Computed values

Crystal & Case & Functional & Remark & non-dissociative adsorption energy (negative if bound) [eV] \\
\hline
methyl-terminated amorphous SiO2 with residual OH (2.8 Si-CH3 and 1.4 OH per nm²), a model of SiOCH & methylsilane adsorbed, slab cell with a surface area of 1.45 nm² & r²SCAN+rVV10 & not checked against measurements; one patch of a glass that a learned potential made; the slab may have a lower form & -0.40 \\